[DFT-HSE06] InLuSi2O7 (space group C2) (remark: doubtful: it includes the strain energy of another functional's geometry): energy relative to the composition-weighted average of In2Si2O7 and Lu2Si2O7 in their C2/m forms = 5.465 meV per atom